PET-OMat-S (machine-learned potential) predicts that monoclinic RhIr$_3$Fe in Cm (remark: not the ground state) has a formation enthalpy of -0.06 eV atom⁻¹.
DFT-r2SCAN predicts that cubic PtCu$_2$ in Fd-3m has a formation enthalpy of -0.07 eV atom⁻¹.
mBEEF predicts that TiAu2Cu in P4/mmm has a formation enthalpy of -0.37 eV atom⁻¹.
PET-OMat-S (machine-learned potential) predicts that Sr2Au3Sn in R-3m has a formation enthalpy of -0.62 eV atom⁻¹.
SCAN gives Mg3Y3PtSi2 in P-62m (remark: doubtful: it includes the strain energy of another functional's geometry) a formation enthalpy of -0.90 eV atom⁻¹.
OFR2 gives tetragonal Sn$_2$Co$_2$LaB in P4/mmm (remark: doubtful: it includes the strain energy of another functional's geometry) a formation enthalpy of -0.34 eV atom⁻¹.
DFT-PBEsol gives tetragonal NiPt$_2$Mo in P4/mmm a formation enthalpy of -0.25 eV atom⁻¹.
PBEsol+SOC gives TaRh in Pmma a formation enthalpy of -0.45 eV atom⁻¹.
DFT-PBEsol predicts that rhombohedral Ru$_2$GeO in R3m has a formation enthalpy of -0.15 eV atom⁻¹.
DFT-HSE06 predicts that trigonal GeAs$_4$STe$_6$ in P-3m1 (remark: doubtful: it includes the strain energy of another functional's geometry) has a formation enthalpy of 0.02 eV atom⁻¹.
DFT-HSE06 predicts that orthorhombic GaMoO$_4$ in Cmmm has a formation enthalpy of -1.84 eV atom⁻¹.
r2SCAN+SOC gives Ti6CSb2 in P-62m a formation enthalpy of -0.54 eV atom⁻¹.